{"compound": "SrSnP2O8", "space_group": "C2/m", "method": "HSE06 hybrid DFT", "formation energy [eV/atom]": -2.53}